DFT results

* cubic MgTiAuZn in F-43m, #216: MS2 formation enthalpy -0.35 eV atom⁻¹
* tetragonal SrAgLiGe2 in I-4m2, #119: PET-OMat-S (machine-learned potential) formation enthalpy -0.44 eV atom⁻¹
* tetragonal Ti2Zn5Ir in I4/mmm, #139: PET-OMAD-S (machine-learned potential) formation enthalpy -0.28 eV atom⁻¹
* tetragonal Ag3PdAl3 in I4mm, #107: r2SCAN+D3(BJ) formation enthalpy -0.25 eV atom⁻¹
* rhombohedral InGa3AsBi3 in R3m, #160: HSE06 formation enthalpy -0.08 eV atom⁻¹
* monoclinic PbCdSn2Te4 in P2/m, #10: LDA formation enthalpy -0.29 eV atom⁻¹
* MgCd3Zn2S6 in P3m1: GGA-PBEsol formation enthalpy -0.81 eV atom⁻¹
* orthorhombic Ga3B2P5 in Imm2, #44: r2SCAN+rVV10 (remark: doubtful: it includes the strain energy of another functional's geometry) formation enthalpy -0.35 eV atom⁻¹
* Co2AlSi3 in Pn-3m: LDA formation enthalpy -0.57 eV atom⁻¹
* Fr2AsOCl3F2 in Cm: r²SCAN formation enthalpy -1.83 eV atom⁻¹
* cubic PtGaGe in F-43m, #216: GGA-PBEsol formation enthalpy -0.50 eV atom⁻¹
* hexagonal Be2Ti in P6/mmm, #191: r²SCAN formation enthalpy -0.17 eV atom⁻¹